* Al2SiGeP2 (Cm): r²SCAN+D3(BJ) (remark: doubtful) relative permittivity ε_r (electronic contribution, averaged over directions) 9.326, zero-frequency electronic refractive index (directional average) 3.054
* NaLiMgTe2 (I-4m2): r²SCAN average volume per atom 29 Å³ per atom
* Ca2SiF8 (C2/m): PBEsol+D3 lowest ω_opt(Γ) (< 0 if imaginary) 104.0 cm⁻¹
* VMn3Sn2C2 (P3m1), at the lattice parameters of VMn3Ga2C2: r²SCAN lowest ω_opt(Γ) (< 0 if imaginary) 85.57 cm⁻¹
* Y2PdAg (P4/mmm): BEEF-vdW enthalpy of formation -0.6 eV/atom
* TaVGe (I4/mmm): GGA-PBEsol (remark: without LO-TO splitting) highest optical phonon frequency at Γ 331 cm⁻¹
* LiBa4B3N6 (Im-3m): LDA lowest ω_opt(Γ) (< 0 if imaginary) -164.0 cm⁻¹, relative permittivity ε_r (electronic contribution, averaged over directions) 4.578, zero-frequency electronic refractive index (directional average) 2.140, birefringence Δn (n_e − n_o) 0.000
* Tl2CdSnTe3Se (Cm): r²SCAN average volume per atom 31 Å³ per atom